At the DFT (r2SCAN) level, Rb2FeIr3As4 (C222) shows an average distance from Fe to its 4 nearest neighbors of 2.330 Å.